DFT results

At the rev-vdW-DF2//r2SCAN+rVV10 level, a neutral S atom on Ge's site in Ge(001)-(2×1):H (1.28 nm² surface cell) (remark: r2SCAN+rVV10 missed its lab check) shows a segregation energy from the ninth atomic layer to the second atomic layer (negative if favourable) of -0.34 eV, a segregation energy from the ninth atomic layer to the fourth atomic layer (between the dimer rows) (negative if favourable) of -0.10 eV, a segregation energy from the ninth atomic layer to the fourth atomic layer (under a dimer row) (negative if favourable) of 0.07 eV, a segregation energy from the ninth atomic layer to the sixth atomic layer (negative if favourable) of 0.02 eV and a segregation energy from the ninth atomic layer to the top atomic layer, with that site's H gone to the gas as ½ H2 (negative if favourable) of -1.17 eV.
According to rev-vdW-DF2//r2SCAN+rVV10, a neutral N atom on Si's site in clean Sb-terminated Si(001)-(2×1) (2.36 nm² surface cell) (remark: r2SCAN+rVV10 missed its lab check; includes a rearrangement of the surface) has a segregation energy from the ninth atomic layer to the second atomic layer (negative if favourable) of -0.51 eV, a segregation energy from the ninth atomic layer to the third atomic layer (between the dimer rows) (negative if favourable) of 0.10 eV, a segregation energy from the ninth atomic layer to the third atomic layer (under a dimer row) (negative if favourable) of -0.44 eV, a segregation energy from the ninth atomic layer to the fourth atomic layer (between the dimer rows) (negative if favourable) of 0.03 eV, a segregation energy from the ninth atomic layer to the fourth atomic layer (under a dimer row) (negative if favourable) of -0.27 eV and a segregation energy from the ninth atomic layer to the sixth atomic layer (negative if favourable) of -0.01 eV.
According to r2SCAN+rVV10, a neutral P atom on C's site in clean diamond(001)-2×1 (1.01 nm² cell) (remark: this method missed its lab check; a carrier lies partly on the slab's underside; a structure isn't fully relaxed; its electronic state is in doubt; the reference's carrier lies at the surface, so it depends on that one's depth) has a segregation energy from the ninth atomic layer to the second atomic layer (negative if favourable) of -3.40 eV.
At the RPBE//r2SCAN+rVV10 level, a neutral P atom on Ge's site in clean Ge(001)-2x1 with its in-plane lattice constant changed by −3.0% (1.20 nm² surface cell) (remark: r2SCAN+rVV10 missed its lab check) shows a segregation energy from the ninth atomic layer to the second atomic layer (negative if favourable) of -0.93 eV.
At the HSE06-D3(BJ)//r2SCAN+rVV10 level, a neutral Si atom on C's site in clean diamond(001)-2×1 (1.01 nm² cell) (remark: r2SCAN+rVV10 missed its lab check) shows a segregation energy from the ninth atomic layer to the second atomic layer (negative if favourable) of -2.32 eV, a segregation energy from the ninth atomic layer to the fourth atomic layer (between the dimer rows) (negative if favourable) of -1.46 eV and a segregation energy from the ninth atomic layer to the sixth atomic layer (negative if favourable) of -0.07 eV.